DFT-HSE06 predicts that Au on In's site in zinc-blende InP (F-43m) (net spin 1 μB at charge -1 and 0 μB at charge -2) (remark: from an extrapolated curve; such barriers missed their lab check, and real ones can be far lower) has a classical capture barrier from the configuration-coordinate curves (hole capture at charge -2) of 0.95 eV.
transition-state theory on rev-vdW-DF2//r²SCAN+rVV10 predicts that the reaction O-H* + SiMe3(NMe2) → O-SiMe3* + HNMe2 (SiMe3(NMe2) = (dimethylamino)trimethylsilane) on hydroxylated monoclinic ZrO2(-111) with 4.5 bridging OH nm⁻² (1.33 nm² surface unit cell, gas-phase pressure of 10 Pa) (remark: this method missed its lab check on sticking probabilities; includes a rearrangement of the surface) has a log10 of the net rate per site in s⁻¹, ignoring competing reactions (150 °C) of -2.7, a log10 of the net rate per site in s⁻¹, ignoring competing reactions (250 °C) of -2.7, a log10 of the net rate per site in s⁻¹, ignoring competing reactions (350 °C) of -2.7 and a log10 of the net rate per site in s⁻¹, ignoring competing reactions (450 °C) of -2.7.
B3LYP-D4/C-PCM predicts that Si(OH)3-CH2SiH3 in water (prior to attack on the bond marked by the dash) has a Si-C distance (bond to the leaving group) of 1.842 Å.
r²SCAN-D4//PBE0-D3(BJ) predicts that the gas-phase reaction Nb(N(CH3)2)5 → Nb(N(CH3)2)4 + N(CH3)2 (remark: not checked against measurements) has a reaction enthalpy at 298 K of 212.8 kJ/mol.
r²SCAN ΔSCF on r²SCAN+rVV10 geometries predicts that an O atom (bonded to H and C, and to Al of the surface) of intact adsorbed CF3COOH on clean NiAl(110) slab (θ = 1.08 nm⁻²) (remark: not checked against measurements) has a core-level O 1s binding-energy shift (relative to O bonded to H and C in gaseous CF3COOH, after adding the adsorbate-free surface's work function) of -3.60 eV, an initial-state part of the O 1s shift (relative to O bonded to H and C in gaseous CF3COOH, after adding the adsorbate-free surface's work function) of -0.26 eV and a final-state (screening) part of the O 1s shift (relative to O bonded to H and C in gaseous CF3COOH, after adding the adsorbate-free surface's work function) of -3.34 eV.
PBEsol on HSE06 geometries gives the Au_Si-B_Si complex in c-silicon (charge +1, spin 1/2, about C3v symmetry, nucleus: Si with 4 Si at 2.35 to 2.39 Å, 3.61 Å from the atom with the most spin, mean of 3 alike) (remark: sensitive to the k-mesh; the isotropic part lacks core polarization) an isotropic ²⁹Si hyperfine coupling a of -26.4 MHz and an axial ²⁹Si hyperfine coupling b (A∥ = a + 2b) of -5.47 MHz.
CCSD(T)//ωB97X-D3(BJ) gives the gas-phase dipolar dissociation NiPr + e⁻ → CH3CHN⁺ (rearranged) + CH3⁻ + e⁻ (parent molecule: isopropylnitrene) (remark: not checked against measurements) a thermochemical threshold energy at 0 K of 7.24 eV.
ωB97M-V//ωB97X-D3(BJ) predicts that the gas-phase reaction e + ZrH2F → ZrHF + H⁺ + 2e (remark: not checked against measurements) has a thermochemical threshold energy at 0 K of 16.64 eV.
HSE06 on r²SCAN+rVV10 geometries gives Co_Zn at the 180° domain wall parallel to (21-30) in hexagonal wurtzite ZnO (kinked IDB*, kink spacing 2½ cells, migrating by kink motion, charge state 0, one defect per 89 Å² of wall) (remark: not checked against measurements) a binding energy to the wall (positive if they attract) of 0.000 eV and a size of its energy difference between the two domains of 0.001 eV.
DFT-PBEsol gives wurtzite Ga0.75Sc0.25N with B on 2.08% of the cation sites (stress-free, one quasi-random Ga35Sc12BN48 cell, single domain) (remark: the same calculation in r2SCAN+rVV10 missed its lab check) a piezoelectric constant d33 of 9.4 pm/V, a piezoelectric constant d31 of -3.8 pm/V, a piezoelectric constant d15 of -3.2 pm/V and a piezoelectric constant d33,f of a clamped film (along c) of 5.88 pm/V.
LAK ΔSCF on r²SCAN geometries gives a Ga atom (with a share of the trapped electrons; neighbours O at 1.88, 1.93 and 1.95 Å; nearest metal Zn at 2.55 Å; 1.63 Å from the defect) at an O vacancy (charge 0; the missing O was bonded to 1 In, 1 Ga and 2 Zn; nearest metals Ga at 1.6 Å, Zn at 1.8 Å, In at 2.2 Å, Zn at 2.6 Å and Ga at 3.5 Å) in amorphous InGaZnO4 with a low mass density of 5.53 g cm⁻³ (remark: not checked against measurements; a learned potential made the glass) a core-level Ga 2p binding-energy shift (relative to its element's mean in the defect-free film) of -0.45 eV.
r²SCAN+rVV10 on rev-vdW-DF2 geometries predicts that an ordered monolayer of the carboxylic acid C19H38O2 (R-COOH → RCOO* + H*, R = octadecyl, H* on a surface anion) on clean monoclinic WO3(001) (2-molecule cell, 3.69 molecules/nm²) (remark: this kind of calculation missed its lab check; such changes were mostly too negative; protons moved, so the layer isn't quite the equation's product) has a change in work function on coating (the step in the vacuum level, with no band bending) of -1.95 eV.